Computed values

crystal & space group & system & theory & remark & formation energy with Fermi level in mid gap [eV] & most stable charge with Fermi level in mid gap [e] \\
\hline
As2Se3 & C2/m & Ru on As's site, on the 4i site with 6 Se neighbours at a mean 2.68 Å, with the pure elements as reservoirs & rev-vdW-DF2 with HSE06 band edges & not checked against measurements & 0.07 & 0.00 \\